First-principles data

* hexagonal boron nitride, nearest-neighbor C$_{B}$–V$_{N}$ pair, at the measured lattice, charge +1, spin 1/2, about C2v symmetry, nucleus: B with 3 N at 1.42 to 1.48 Å, 2.42 Å from the atom with the most spin, mean of 2 alike: r2SCAN on HSE06 geometries (remark: in a test radical the isotropic part was over 25% off the all-electron value) isotropic ¹¹B hyperfine coupling a 28.8 MHz, axial ¹¹B hyperfine coupling b (A∥ = a + 2b) 3.25 MHz